First-principles data

## Si-I, Ru_{i} center, charge 0, spin 1, about Td symmetry, nucleus: Ru with 10 Si at 2.43 to 2.74 Å, part of the defect and with the most spin
PBEsol on HSE06 geometries results
remark: transition-metal guests' couplings missed their lab check; the orbital term is left out, and may be large
isotropic ¹⁰¹Ru hyperfine coupling a: 22.1 MHz
axial ¹⁰¹Ru hyperfine coupling b (A∥ = a + 2b): 0.00 MHz